We ran HSE06 on r2SCAN geometries on an O atom (bonded to 3 Ga at 1.90 to 1.97 Å) in amorphous InGaZnO4 of low density (4.75 g/cm³) (defect-free, quenched sample 1) (remark: such values missed their lab check; a learned potential made the glass) and found that its quadrupole coupling C_Q of ¹⁷O is 5.24 MHz.